At the rev-vdW-DF2 level, TaCl5 adsorbed on Si-terminated TaSi2(10-12) (remark: this method missed its lab check) shows an E_ads (negative if bound) of -1.81 eV and an E_form (ref. Ta(s), HCl(g), H2(g)) of -5.77 eV.